Calculated properties

Calculations on LiTiPtGa (space group P$\bar{4}$3m) with TPSS yield a theoretical electronic band gap of 0.00 eV.